Simulation summary

B3LYP-D4/C-PCM with 12 explicit outer waters predicts that [WO$_{2}$(C$_{3}$H$_{2}$O$_{4}$)(OH)$_{2}$]²⁻ in aqueous solution (octahedral, singlet, ligand bound by 2 carboxyl O; ligand, in any protonation state: malonate) has a mean bond length from W to the ligand's carboxyl O of 2.176 Å, a mean bond length from W to oxo of 1.766 Å, a mean bond length from W to hydroxide of 1.945 Å, a number of hydrogen bonds donated to the outer waters of 2 and a number of hydrogen bonds accepted from the outer waters of 8.
B3LYP-D4/C-PCM with 12 explicit outer waters gives [WO$_{2}$(C$_{2}$H$_{4}$NO$_{2}$)(C$_{2}$H$_{5}$NO$_{2}$)(OH)] in water (octahedral, singlet, ligand bound by 1 amine N and 2 carboxyl O, protonated at amine N; ligand, in any protonation state: glycinate) a mean bond length from W to the ligand's carboxyl O of 2.120 Å, a mean bond length from W to the ligand's amine N of 2.319 Å, a mean bond length from W to oxo of 1.749 Å, a mean bond length from W to hydroxide of 1.912 Å, a number of hydrogen bonds donated to the outer waters of 5 and a number of hydrogen bonds accepted from the outer waters of 6.
B3LYP-D4/C-PCM with 12 explicit outer waters gives [WO$_{2}$(C$_{3}$H$_{2}$O$_{4}$)(OH)(H$_{2}$O)]− in water (octahedral, singlet, ligand bound by 2 carboxyl O; ligand, in any protonation state: malonate) a mean bond length from W to the ligand's carboxyl O of 2.084 Å, a mean bond length from W to oxo of 1.752 Å, a mean bond length from W to hydroxide of 1.899 Å, a mean bond length from W to water of 2.292 Å, a number of hydrogen bonds donated to the outer waters of 3 and a number of hydrogen bonds accepted from the outer waters of 7.